Al2IrO6(110) [P42/mnm]
functional: r²SCAN
work function: 6.92 eV

AgScP2S6 [P-31c]
functional: DD-r2SCANH with spin-orbit coupling
computed bandgap energy: 3.27 eV